orthorhombic YSi in Pnma was studied in r²SCAN, harmonic, where its lowest optical phonon frequency ω_opt(Γ) in r2SCAN (< 0 if imaginary) equals 129 cm⁻¹, its maximum Γ-point phonon frequency ω_max (r²SCAN, no non-analytic term correction) equals 345 cm⁻¹, its softest cell-doubling zone-boundary phonon in r2SCAN (imaginary frequencies given as negative) equals 77 cm⁻¹, its r2SCAN most negative phonon frequency (0 if no imaginary modes) equals 0 cm⁻¹, its max. phonon freq. (r2SCAN) equals 346 cm⁻¹ and its ⟨ωph⟩ (r2SCAN) equals 209 cm⁻¹.
orthorhombic AlB12C6N10 in Amm2 was studied in r²SCAN+rVV10, harmonic, where its lowest optical phonon frequency ω_opt(Γ) in r2SCAN (< 0 if imaginary) equals 23 cm⁻¹, its maximum Γ-point phonon frequency ω_max (r²SCAN, no non-analytic term correction) equals 1552 cm⁻¹, its softest cell-doubling zone-boundary phonon in r2SCAN (imaginary frequencies given as negative) equals 12 cm⁻¹, its r2SCAN most negative phonon frequency (0 if no imaginary modes) equals 0 cm⁻¹, its max. phonon freq. (r2SCAN) equals 1604 cm⁻¹ and its ⟨ωph⟩ (r2SCAN) equals 820 cm⁻¹.
rhombohedral Ca3CdZnAs2S2 in R3m was studied in r²SCAN+rVV10, harmonic, where its lowest optical phonon frequency ω_opt(Γ) in r2SCAN (< 0 if imaginary) equals 51 cm⁻¹, its maximum Γ-point phonon frequency ω_max (r²SCAN, no non-analytic term correction) equals 295 cm⁻¹, its softest cell-doubling zone-boundary phonon in r2SCAN (imaginary frequencies given as negative) equals 31 cm⁻¹, its r2SCAN most negative phonon frequency (0 if no imaginary modes) equals 0 cm⁻¹, its max. phonon freq. (r2SCAN) equals 319 cm⁻¹ and its ⟨ωph⟩ (r2SCAN) equals 164 cm⁻¹.
trigonal NaB3N in P-3m1 was studied in r²SCAN, harmonic, where its lowest optical phonon frequency ω_opt(Γ) in r2SCAN (< 0 if imaginary) equals 203 cm⁻¹, its maximum Γ-point phonon frequency ω_max (r²SCAN, no non-analytic term correction) equals 1190 cm⁻¹, its softest cell-doubling zone-boundary phonon in r2SCAN (imaginary frequencies given as negative) equals 81 cm⁻¹, its r2SCAN most negative phonon frequency (0 if no imaginary modes) equals 0 cm⁻¹, its max. phonon freq. (r2SCAN) equals 1228 cm⁻¹ and its ⟨ωph⟩ (r2SCAN) equals 612 cm⁻¹.